DFT results

Task: estimate the SevenNet-0 (machine-learned potential) result for Ba3SrGe2O6 (P-3m1).
Answer: formation energy -2.37 eV per atom

Task: estimate the PBEsol result for CsOsBr6 (R-3m).
Answer: formation energy -0.72 eV per atom

Task: estimate the r2SCAN result for Pb2Hg3S4Se (Imm2).
Answer: formation energy -0.26 eV per atom

Q: What does rVV10 give for NbW3S4Se4 (Imm2)?
A: The formation energy is -0.74 eV per atom.

Q: What does r2SCAN give for orthorhombic InBi$_{3}$Se$_{2}$Te$_{4}$ (#44)?
A: The formation energy is -0.12 eV per atom.

Task: estimate the r2SCAN+rVV10 result for trigonal WPtS$_{4}$ (#164).
Answer: formation energy -0.54 eV per atom

Task: estimate the AM05 result for tetragonal La$_{2}$Ni$_{3}$ZnSb$_{4}$ (#115) (remark: doubtful: it includes the strain energy of another functional's geometry).
Answer: formation energy -0.52 eV per atom

Task: estimate the rev-vdW-DF2 result for CdAl2SnO6 (P-3m1).
Answer: formation energy -2.20 eV per atom

Q: What does BEEF-vdW give for WCo2Ni (P4/mmm)?
A: The formation energy is 0.01 eV per atom.

Q: What does SG4 give for tetragonal Ta$_{2}$W$_{3}$TiC$_{6}$ (#99)?
A: The formation energy is -0.31 eV per atom.

Task: estimate the r2SCAN+rVV10 result for Zn2Pb4I11Br (Pm).
Answer: formation energy -0.94 eV per atom

Task: estimate the r2SCAN result for hexagonal HfZrCu$_{2}$Ga$_{2}$ (#187) (P$\bar{6}$m2 site ordering, fraction of unlike pairs = 25%).
Answer: formation energy -0.47 eV per atom

Task: estimate the LDA result for Ir3Au (P4/mmm) (remark: doubtful: it includes the strain energy of another functional's geometry).
Answer: formation energy 0.20 eV per atom

Q: What does MS2 give for tetragonal Cs$_{2}$SrCdSb$_{2}$ (#115)?
A: The formation energy is -0.63 eV per atom.

Q: What does rMS-RPBEl give for rhombohedral Pt$_{4}$GeTe$_{5}$ (#166) (remark: doubtful: it includes the strain energy of another functional's geometry)?
A: The formation energy is -0.18 eV per atom.

Task: estimate the r2SCAN result for tetragonal Mn$_{2}$IrNi$_{3}$Ga$_{2}$ (#115).
Answer: formation energy -0.44 eV per atom